r²SCAN gives LiSr4Fe3O12 in Im-3m, cubic (remark: doubtful) a spin polarisation near the Fermi level of -25.41 %.